Simulation summary

With DFT-LDA, we obtain for C replacing N (site 6 of 8) in Sc4GaAl3N8 in Cm (1 out of 24) a net spin moment of the cell of 1 μB and a largest spin moment on one atom of 0.622 μB.
Calculations on Ni replacing Ir in Mg2IrInO6 in R3 (1 out of 4) with optB88-vdW (remark: not the ground state) yield a net spin moment of the cell of 7 μB and a largest spin moment on one atom of 1.185 μB.
Calculations on Ni replacing Ir in NaBaIrH6 in F-43m (1 out of 4) with TASK yield a net spin moment of the cell of 1 μB and a largest spin moment on one atom of 0.481 μB.
With vdW-DF2, we obtain for Pb replacing Cd in stannite Cu2CdSnTe4 (1 out of 4) a net spin moment of the cell of 0.012 μB and a largest spin moment on one atom of 0.001 μB.
With BEEF-vdW, we obtain for In replacing Ti in Ba2ZrTiO6 in Fm-3m (1 out of 4) (remark: doubtful) a net spin moment of the cell of 0.345 μB and a largest spin moment on one atom of 0.027 μB.
Calculations on S replacing O (3-fold site) in Gd7O12 in R-3 (1 out of 24) with r²SCAN yield a net spin moment of the cell of 98 μB and a largest spin moment on one atom of 6.920 μB.
Calculations on neutral interstitial H in MgCd2ZnSe4 in Pm (32 atoms per supercell) with BEEF-vdW yield a net spin moment of the cell of 0.925 μB and a largest spin moment on one atom of 0.228 μB.
Calculations on Ta replacing Zn in hexagonal ZnTe in P63mc (1 out of 18) with DFT-LDA (remark: doubtful: the moment doesn't fit the electron count, so bands are partly filled on this k-mesh) yield a net spin moment of the cell of 2.75 μB and a largest spin moment on one atom of 1.812 μB.
With AM05, we obtain for Ge substituting for Li in ilmenite-type LiNbO3 in R-3 (1 in 8) (remark: doubtful: the moment doesn't fit the electron count, so bands are partly filled on this k-mesh) a net spin moment of the cell of 0.846 μB and a largest spin moment on one atom of 0.106 μB.
Calculations on neutral interstitial H in FrTl2F7 in Cmmm (30 atoms per supercell) with r2SCAN-L yield a net spin moment of the cell of 1 μB.
Calculations on a neutral La interstitial in Ba3LaFe2O9 in P-3m1 (30 atoms per supercell) with HSE yield a net spin moment of the cell of 13 μB and a largest spin moment on one atom of 3.978 μB.
Calculations on neutral antisite Al on the As sublattice (site 2 of 4) in In4Al3As4Sb3 in Cm (42 atoms per supercell) with r2SCAN+D3(BJ) (remark: doubtful: the moment doesn't fit the electron count, so bands are partly filled on this k-mesh) yield a net spin moment of the cell of 1.111 μB and a largest spin moment on one atom of 0.134 μB.